## ytterbium cadmium phosphide YbCd<sub>2</sub>P<sub>2</sub> (space group P-3m1)
DFT-PBEsol results
lowest optical phonon at the zone centre (negative if imaginary): 81.17 cm⁻¹

## MgYRh2Si2 (space group P-3m1)
hybrid DFT (HSE06) results
bulk modulus: 122 GPa